Simulation summary

AuInPd (C2/m) | r2SCAN meta-GGA | Au-site bond length averaged over the 12 nearest neighbours: 2.929 Å
Au8NbPt2Ta (C2/m) | r2SCAN meta-GGA | Au-site bond length averaged over the 12 nearest neighbours: 2.909 Å